{"formula": "Zr3Bi", "sg": "P4/mmm", "xc": "DFT (r2SCAN)", "density of states at the Fermi level [per eV per atom]": 0.96}